Computed values

orthorhombic As1 O4 P1 (Pnma), at 300 K; r2SCAN+rVV10; median speed (heat carriers along the worst direction): 1.7 km/s; median lifetime (heat carriers along the worst direction): 9.4 ps